First-principles data

baddeleyite-type HfO2, Mo(i), overall spin moment 2 μB when the defect charge is +2, 1 μB when it is +1, metastable arrangement when it is +1 | DFT-HSE06 (remark: the host also self-traps holes; such barriers missed their lab check, and real ones can be far lower) | classical capture barrier from the configuration-coordinate curves (hole capture at charge +1): 2.02 eV | Marcus capture barrier (hole capture at charge +1): 2.01 eV